DFT results

At the PBEsol ΔSCF on r2SCAN+rVV10 geometries level, a surface Cu atom (bonded to H and 9 Cu; 0.1 Å below the adsorbate-free surface's top heavy atom; one of 2 alike) beside the adsorbed product of the step SiH3(NiPr2) → SiH3* + NiPr2* on clean Cu(111) surface (surface coverage 1.14 nm⁻²) (remark: its lab check passed, but had no case like this; the product may have lower forms) shows an E_B(Cu 2p3/2) (E_F = 0, calibrated to one experimental line) of 932.67 eV and a XPS chemical shift of Cu 2p3/2 from the substrate component of -0.14 eV.